When trigonal Ce₆ZnSi₂S₁₄ [#143] is calculated with DFT (r2SCAN), the closest Si–S contact distance is 2.10 Å, the closest Zn–S contact distance is 2.54 Å and the closest Ce–S contact distance is 2.82 Å.
When monoclinic Sr₂PuRuO₆ [#14] is calculated with DFT (r2SCAN), the closest Ru–O contact distance is 1.97 Å, the closest Pu–O contact distance is 2.19 Å and the closest Sr–O contact distance is 2.53 Å.
We ran DFT (r2SCAN) on orthorhombic Cs₂MgH₄ [#62] and found that its closest Mg–H contact distance is 1.84 Å and its closest Cs–H contact distance is 3.06 Å.
When monoclinic Sr₃ZnCoO₆ [#15] is calculated with r2SCAN+U, the closest Co–O contact distance is 1.89 Å, the closest Zn–O contact distance is 2.12 Å and the closest Sr–O contact distance is 2.50 Å.
When rhombohedral HgSnI₂ [#160] is calculated with r2SCAN+rVV10, the closest Sn–I contact distance is 3.18 Å and the closest Hg–I contact distance is 3.84 Å.
We ran DFT (r2SCAN) on tetragonal Ca₂Cu₂Ag [#127] and found that its distance between nearest copper atoms is 2.40 Å, its closest Ca–Cu contact distance is 2.91 Å and its closest Cu–Ag contact distance is 2.91 Å.
When monoclinic Ba₈PtZn₂ [#12] is calculated with r2SCAN+rVV10, the distance between nearest zinc atoms is 2.78 Å, the closest Ba–Pt contact distance is 3.06 Å and the closest Ba–Zn contact distance is 3.35 Å.
We ran r2SCAN+rVV10 on triclinic C₂₈H₂₈Br₂N₄O₁₀Zn [#2] and found that its closest C–Br contact distance is 1.90 Å and its closest Zn–O contact distance is 2.10 Å.